DFT results

crystal  symmetry  system  theory  remark  result
MgZnO2 (magnesium zinc oxide)  Pmc21  Zn-site Ag (AgZn), ordered alloy  hybrid DFT (HSE06)  -  zero-phonon energy for electron capture at a centre of charge 0 2.11 eV; reorganisation energy λ for electron capture by a centre of charge 0 0.96 eV; mean phonon energy ħω for electron capture at q = 0 63 meV; lower bound on the electron–phonon coupling strength (Huang–Rhys S) for electron capture at defect charge 0 15.2; classical CC-diagram barrier to nonradiative electron trapping by a defect of charge 0 0.34 eV; PL peak position for radiative electron capture by the 0 charge state 1.15 eV
MgAl2O4 spinel  Fd-3m  Nb on Mg's site  DD-RSH-CAM  -  zero-phonon line energy E_ZPL for capture of a hole by the defect with charge +1 4.97 eV; relaxation energy for hole capture in charge state +1 1.40 eV; mean phonon energy ħω for hole capture at q = +1 91 meV; Huang–Rhys factor S (lower bound, hole capture, q = +1) 15.4; classical hole capture barrier (q = +1) 2.27 eV; luminescence peak if a centre of charge +1 captures a hole radiatively 3.57 eV
Zn4SeS3  P-43m  Zn-site Ag (AgZn), ordered alloy  DD-RSH-CAM  a charge may not be stable; a lower state may be missing; this method missed its lab check on levels  zero-phonon energy for electron capture at a centre of charge 0 2.76 eV; reorganisation energy λ for electron capture by a centre of charge 0 0.28 eV; mean phonon energy ħω for electron capture at q = 0 31 meV; lower bound on the electron–phonon coupling strength (Huang–Rhys S) for electron capture at defect charge 0 9.2; classical CC-diagram barrier to nonradiative electron trapping by a defect of charge 0 5.39 eV; PL peak position for radiative electron capture by the 0 charge state 2.47 eV
zirconium orthosilicate  I41/amd  Pd in an interstitial position (Pd_i)  hybrid DFT (HSE06)  a lower state may be missing; this method missed its lab check on levels  zero-phonon line energy E_ZPL for capture of a hole by the defect with charge 0 3.50 eV; relaxation energy for hole capture in charge state 0 1.17 eV; mean phonon energy ħω for hole capture at q = 0 68 meV; Huang–Rhys factor S (lower bound, hole capture, q = 0) 17.3; classical hole capture barrier (q = 0) 1.16 eV; luminescence peak if a centre of charge 0 captures a hole radiatively 2.33 eV
Ga3AlP4 (gallium aluminum phosphide)  P-43m  Al-site K (KAl), ordered alloy  DD-RSH-CAM  -  zero-phonon line energy E_ZPL for capture of a hole by the defect with charge -2 1.31 eV; relaxation energy for hole capture in charge state -2 0.17 eV; mean phonon energy ħω for hole capture at q = -2 30 meV; Huang–Rhys factor S (lower bound, hole capture, q = -2) 5.8; classical hole capture barrier (q = -2) 1.88 eV; luminescence peak if a centre of charge -2 captures a hole radiatively 1.14 eV
galena (lead sulphide)  Fm-3m  Pb-site Ir (IrPb)  r2SCAN+rVV10 with HSE06 band edges  this method missed its lab check on levels  zero-phonon line energy E_ZPL for capture of a hole by the defect with charge -3 0.60 eV; relaxation energy for hole capture in charge state -3 0.47 eV; mean phonon energy ħω for hole capture at q = -3 14 meV; classical hole capture barrier (q = -3) 0.01 eV
GaAl7N8 (gallium aluminum nitride)  Cm  Ga-site Ag (AgGa), ordered alloy  DD-RSH-CAM  -  zero-phonon energy for electron capture at a centre of charge -1 3.04 eV; reorganisation energy λ for electron capture by a centre of charge -1 0.64 eV; mean phonon energy ħω for electron capture at q = -1 77 meV; lower bound on the electron–phonon coupling strength (Huang–Rhys S) for electron capture at defect charge -1 8.4; classical CC-diagram barrier to nonradiative electron trapping by a defect of charge -1 2.23 eV; PL peak position for radiative electron capture by the -1 charge state 2.40 eV
InAl3As4  P-43m  Ba on Al's site, an ordered alloy  hybrid DFT (HSE06)  not checked against measurements  zero-phonon energy for electron capture at a centre of charge 0 1.35 eV; reorganisation energy λ for electron capture by a centre of charge 0 0.25 eV; mean phonon energy ħω for electron capture at q = 0 22 meV; classical CC-diagram barrier to nonradiative electron trapping by a defect of charge 0 1.21 eV; PL peak position for radiative electron capture by the 0 charge state 1.10 eV; full width at half maximum of the emission band at 300 K for electron capture at charge 0 0.27 eV